Computed values

pristine Cu(111), ordered monolayer of the carboxylic acid C19H38O2 (R-COOH → RCOO* + ½ H2, R = octadecyl), Γ = 5.21 molecules nm⁻², 2/cell; rev-vdW-DF2 (remark: this kind of calculation missed its lab check; such changes were mostly too negative); coating-induced work function change: -1.03 eV
bare Ta(110), ordered monolayer of the thiol C2H6S (R-SH → RS* + ½ H2, R = ethyl), 3.72 molecules per nm², 2 per cell; r²SCAN+rVV10 on rev-vdW-DF2 geometries (remark: this kind of calculation missed its lab check; such changes were mostly too negative); coating-induced work function change: -2.30 eV
pristine (111) face of Cu2O, ordered monolayer of the carboxylic acid C12H24O2 (R-COOH → RCOO* + H*, R = undecyl, H* on a surface anion), Γ = 3.23 molecules nm⁻², 1/cell; rev-vdW-DF2 (remark: this kind of calculation missed its lab check; such changes were mostly too negative; a non-stoichiometric surface may be more stable; protons moved, so the layer isn't quite the equation's product; includes a rearrangement of the surface); ΔΦ (vacuum level shift, no band bending): -1.36 eV
clean alpha-Al2O3 (0001), ordered monolayer of the carboxylic acid C13H10O2 (R-COOH → RCOO* + H*, R = biphenyl-4-yl, H* on a surface anion), Γ = 2.56 molecules nm⁻², 1/cell; BEEF-vdW on rev-vdW-DF2 geometries (remark: this kind of calculation missed its lab check; such changes were mostly too negative); ΔΦ (vacuum level shift, no band bending): -1.39 eV
pristine Mo(110), ordered monolayer of the phosphonic acid C4H11O3P (R-PO(OH)2 → RPO3* + H2, R = butyl), Γ = 4.09 molecules nm⁻², 2/cell; rev-vdW-DF2 (remark: this kind of calculation missed its lab check; such changes were mostly too negative); coating-induced work function change: -1.43 eV
bare anatase TiO2(101), ordered monolayer of the thiol C12H10S (R-SH → RS* + H*, R = biphenyl-4-yl, H* on a surface anion), 2.58 molecules per nm², 1 per cell; optB88-vdW on rev-vdW-DF2 geometries (remark: this kind of calculation missed its lab check; such changes were mostly too negative); ΔΦ (vacuum level shift, no band bending): -0.42 eV
pristine W(110), ordered monolayer of the thiol C12H10S (R-SH → RS* + ½ H2, R = biphenyl-4-yl), Γ = 4.72 molecules nm⁻², 2/cell; optB88-vdW on rev-vdW-DF2 geometries (remark: this kind of calculation missed its lab check; such changes were mostly too negative; noisy by about 0.05 eV); coating-induced work function change: -1.89 eV
bare m-HfO2(-111) surface, ordered monolayer of the phosphonic acid C10H6F17O3P (R-PO(OH)2 → RPO3H* + H*, R = 1H,1H,2H,2H-perfluorodecyl, H* on a surface anion), Γ = 2.29 molecules nm⁻², 1/cell; BEEF-vdW on rev-vdW-DF2 geometries (remark: this kind of calculation missed its lab check; such changes were mostly too negative; protons moved, so the layer isn't quite the equation's product); ΔΦ (vacuum level shift, no band bending): 0.09 eV
pristine Co(0001), ordered monolayer of the carboxylic acid C12H24O2 (R-COOH → RCOO* + ½ H2, R = undecyl), Γ = 5.44 molecules nm⁻², 2/cell; r²SCAN+rVV10 on rev-vdW-DF2 geometries (remark: this kind of calculation missed its lab check; such changes were mostly too negative); coating-induced work function change: -1.63 eV
bare m-ZrO2(-111) surface, ordered monolayer of the carboxylic acid C3H6O2 (R-COOH → RCOO* + H*, R = ethyl, H* on a surface anion), Γ = 2.25 molecules nm⁻², 1/cell; rev-vdW-DF2 (remark: this kind of calculation missed its lab check; such changes were mostly too negative); ΔΦ (vacuum level shift, no band bending): -1.47 eV
bare m-WO3(001) surface, ordered monolayer of the alcohol C4H10O (R-OH → RO* + H*, R = butyl, H* on a surface anion), Γ = 1.84 molecules nm⁻², 1/cell; r²SCAN+rVV10 on rev-vdW-DF2 geometries (remark: this kind of calculation missed its lab check; such changes were mostly too negative; protons moved, so the layer isn't quite the equation's product); ΔΦ (vacuum level shift, no band bending): -1.28 eV
β-Si3N4(0001) surface bearing 6.0 OH and 6.0 NH per square nanometer, ordered monolayer of the silanetriol C11H26O4Si (O-H* + R-Si(OH)3 → O-Si(OH)2R* + H2O, R = 11-hydroxyundecyl), Γ = 4 molecules nm⁻², 2/cell; optB88-vdW on rev-vdW-DF2 geometries (remark: this kind of calculation missed its lab check; such changes were mostly too negative; the silanes aren't cross-linked); ΔΦ (vacuum level shift, no band bending): -1.02 eV
bare wurtzite ZnO(10-10), ordered monolayer of the phosphonic acid C4H11O3P (R-PO(OH)2 → RPO3H* + H*, R = butyl, H* on a surface anion), Γ = 2.98 molecules nm⁻², 1/cell; rev-vdW-DF2 (remark: this kind of calculation missed its lab check; such changes were mostly too negative); ΔΦ (vacuum level shift, no band bending): -0.52 eV
pristine (100) face of TiN, ordered monolayer of the thiol C6H6S (R-SH → RS* + ½ H2, R = phenyl), Γ = 3.74 molecules nm⁻², 1/cell; optB88-vdW on rev-vdW-DF2 geometries (remark: this kind of calculation missed its lab check; such changes were mostly too negative; noisy by about 0.05 eV); coating-induced work function change: 0.88 eV
hydrogen-terminated silicon (111) surface with a single hydrogen atom on every outermost silicon atom, ordered monolayer of the alkene C20H40 (Si-H* + R-CH=CH2 → Si-CH2CH2R*, R = octadecyl), Γ = 5.21 molecules nm⁻², 2/cell; rev-vdW-DF2 (remark: this kind of calculation missed its lab check; such changes were mostly too negative); ΔΦ (vacuum level shift, no band bending): -0.92 eV
bare Ru(0001), ordered monolayer of the amine C12H27N (R-NH2 → RNH2*, R = dodecyl), 5.29 molecules per nm², 1 per cell; r²SCAN+rVV10 on rev-vdW-DF2 geometries (remark: this kind of calculation missed its lab check; such changes were mostly too negative); coating-induced work function change: -3.26 eV